Simulation summary

When monoclinic manganese tellurite (P2_1/c) is calculated with MS2 (remark: not the ground state; doubtful: it includes the strain energy of another functional's geometry), the ΔHf is -1.38 eV atom⁻¹.